Simulation summary

| Crystal | Symmetry | Case | Theory | Remark | Work function φ [eV] |
|---|---|---|---|---|---|
| Co2PdNi2 | #139 | (110) surface, film 5.4 angstroms in thickness | HSE06 hybrid DFT | doubtful: the cells may be in different spin or electronic states, so their differences needn't come from the stated change | 4.3 |
| La3Ag4Sn2Ge2 | #12 | (110) surface, film 12.9 angstroms in thickness | HSE06 hybrid DFT | - | 3.6 |
| AuAg6Zn2 | #12 | (001) surface, film 9.5 angstroms in thickness | DFT-LDA | - | 4.6 |
| Ba3Sr | - | (001) film, about 14 Å thick ({110} on the underlying cubic axes), with Hg for the outermost Ba | HSE06 hybrid DFT | doubtful: this k-mesh is coarse for a metal | 2.6 |
| Rh2Sn | #62 | (001) surface, film 12.0 angstroms in thickness | DFT (PBEsol) | - | 4.6 |
| CaPd4Ga2Al | #166 | (10-10) surface, film 3.7 angstroms in thickness | HSEsol | - | 3.5 |
| HfSn4SSe9 | - | Al-on-Sn substitution (site 2 of 4) in a sheet, 12.5% Al substitution | HISS | doubtful | 6.7 |
| CaLa3Pt2 | Pmc21 | (110) surface, 4.3 Å film | DFT (PBEsol) | - | 2.8 |